Simulation summary

We ran r2SCAN+D3(BJ) on ReS5SeW2 (Cm) and found that its density of states within about 0.2 eV of the Fermi level is 0.387 states/eV per atom.
When a (10-10)-oriented AgCu2Sb2Sr surface (P-3m1) (slab thickness = 11.4 Å) is calculated with DFT (r2SCAN), the density of states within about 0.2 eV of the Fermi level is 0.445 states/eV per atom.
When a (100)-oriented NNiSiY surface (P4/nmm) (slab thickness = 3.6 Å) is calculated with r2SCAN+rVV10, the density of states within about 0.2 eV of the Fermi level is 0.270 states/eV per atom.
We ran hybrid DFT (HSE06) on a (10-10)-oriented Al3PtTi2 surface (P63/mmc) (slab thickness = 13.4 Å) and found that its density of states within about 0.2 eV of the Fermi level is 0.337 states/eV per atom, its spin polarisation near the Fermi level is -8.45 % and its largest spin moment on one atom is 1.240 μB.
We ran DFT (PBEsol) on Au2MgSc (P63/mmc) and found that its density of states within about 0.2 eV of the Fermi level is 0.636 states/eV per atom, its shear modulus (Hill average) is 36.07 GPa, its Young's modulus (Hill average) is 97.23 GPa, its elastic constant C11 is 162.2 GPa, its elastic constant C12 is 74.45 GPa and its elastic constant C13 is 71.01 GPa.
We ran r2SCAN+SOC on the (010) surface of Ir5RhAl6 (Cmmm) (19.0 Å film) and found that its density of states within about 0.2 eV of the Fermi level is 0.241 states/eV per atom.
We ran WC on Ir3W (Pm-3m) and found that its density of states within about 0.2 eV of the Fermi level is 0.705 states/eV per atom and its mean Fermi velocity is 4.575 10⁵ m/s.
We ran DFT (PBEsol) on the (110) surface of Ta4W3Mo4 (C2/m) (8.9 Å film) and found that its density of states within about 0.2 eV of the Fermi level is 0.785 states/eV per atom.
When a (100) film of FeIrB (about 8 Å thick (on the ordered crystal's own axes)) is calculated with DFT (PBEsol), the density of states within about 0.2 eV of the Fermi level is 0.641 states/eV per atom, the spin polarisation near the Fermi level is -41.03 % and the largest spin moment on one atom is 2.708 μB.
We ran DFT (PBEsol) on a (110)-oriented film of Al3AuRu2 (around 11 Å in thickness, indices relative to the ordered structure's axes, outermost Al exchanged for In) and found that its density of states within about 0.2 eV of the Fermi level is 0.624 states/eV per atom.
We ran HISS on a (100)-oriented NbSiY surface (I4/mmm) (slab thickness = 5.9 Å) and found that its density of states within about 0.2 eV of the Fermi level is 0.625 states/eV per atom.
We ran optB88-vdW on a (010)-oriented CGeSi surface (Cm) (slab thickness = 6.6 Å) and found that its density of states within about 0.2 eV of the Fermi level is 0.332 states/eV per atom.
We ran EV93 on a (11-20)-oriented film of CrLiSe2 (approximately 7 Å thick, {110} in cubic notation, with sodium replacing the outermost lithium) and found that its density of states within about 0.2 eV of the Fermi level is 0.339 states/eV per atom, its spin polarisation near the Fermi level is 100 % and its largest spin moment on one atom is 3.077 μB.
When GeSc5Te4 (I4/m) is calculated with hybrid DFT (HSE06), the density of states within about 0.2 eV of the Fermi level is 0.495 states/eV per atom.
We ran r2SCAN+rVV10 on the (110) surface of V4W3Mn (P4/mmm) (6.4 Å film) and found that its density of states within about 0.2 eV of the Fermi level is 1.078 states/eV per atom.
We ran vdW-DF-cx on a (010)-oriented InNTi3 surface (C2/m) (slab thickness = 8.3 Å) and found that its density of states within about 0.2 eV of the Fermi level is 0.964 states/eV per atom.
We ran hybrid DFT (HSE06) on InSY3 (Cmcm) and found that its density of states within about 0.2 eV of the Fermi level is 0.636 states/eV per atom.
We ran PBEsol+SOC on the (11-20) surface of CoPtNiAl (R3m) (4.0 Å film) and found that its density of states within about 0.2 eV of the Fermi level is 1.062 states/eV per atom, its largest spin moment on one atom is 1.684 μB and its largest orbital moment on one atom, in size is 0.095 μB.
We ran hybrid DFT (HSE06) on a (101)-oriented film of AgSr2 (thickness ~10 Å, La replacing the outermost Sr atoms) and found that its density of states within about 0.2 eV of the Fermi level is 0.854 states/eV per atom.
When a (100)-oriented Cu5In surface (Cmmm) (slab thickness = 7.6 Å) is calculated with DFT (PBEsol) (remark: doubtful), the density of states within about 0.2 eV of the Fermi level is 0.348 states/eV per atom.
When a (10-10)-oriented La6RhSn2 surface (P-62m) (slab thickness = 14.7 Å) is calculated with SOGGA, the density of states within about 0.2 eV of the Fermi level is 1.181 states/eV per atom.
When a (010)-oriented Ag3F8Zn2 surface (C2/m) (slab thickness = 9.6 Å) is calculated with DFT (r2SCAN), the density of states within about 0.2 eV of the Fermi level is 0.485 states/eV per atom.
We ran DFT (PBEsol) on a (110)-oriented Ga2Mg4N surface (I41/amd) (slab thickness = 7.5 Å) (remark: doubtful) and found that its density of states within about 0.2 eV of the Fermi level is 0.432 states/eV per atom.
When a (10-10)-oriented In2Sn7 surface (P-31m) (slab thickness = 19.7 Å) is calculated with DFT-LDA (remark: doubtful), the density of states within about 0.2 eV of the Fermi level is 0.527 states/eV per atom.
When CsCo2P2 (I4/mmm) is calculated with optPBE-vdW, the density of states within about 0.2 eV of the Fermi level is 0.447 states/eV per atom.
When CNTa2 (P-6m2) is calculated with DFT-LDA, the density of states within about 0.2 eV of the Fermi level is 0.506 states/eV per atom and the mean Fermi velocity is 3.956 10⁵ m/s.
When a (001)-oriented C2Fe5 surface (C2/c) (slab thickness = 9.7 Å) is calculated with hybrid DFT (HSE06), the density of states within about 0.2 eV of the Fermi level is 0.251 states/eV per atom, the spin polarisation near the Fermi level is -35.06 % and the largest spin moment on one atom is 3.017 μB.
We ran hybrid DFT (HSE06) on the (10-10) surface of Au7Cu2 (P-62m) (20.0 Å film) and found that its density of states within about 0.2 eV of the Fermi level is 0.259 states/eV per atom.
We ran DFT (r2SCAN) on the (100) surface of Ag8Sb (I4/mmm) (17.4 Å film) and found that its density of states within about 0.2 eV of the Fermi level is 0.312 states/eV per atom.
When a (110)-oriented Hf3Mn2Pd surface (P4/mmm) (slab thickness = 6.7 Å) is calculated with r2SCAN+rVV10, the density of states within about 0.2 eV of the Fermi level is 0.855 states/eV per atom, the spin polarisation near the Fermi level is -47.52 % and the largest spin moment on one atom is 3.234 μB.
We ran HSE03 on a (10-10)-oriented NO2Zr8 surface (P-3m1) (slab thickness = 5.8 Å) and found that its density of states within about 0.2 eV of the Fermi level is 0.899 states/eV per atom.
We ran DFT (PBEsol) on a (101)-oriented Ge3Ti4W surface (I4/mcm) (slab thickness = 9.0 Å) and found that its density of states within about 0.2 eV of the Fermi level is 0.974 states/eV per atom.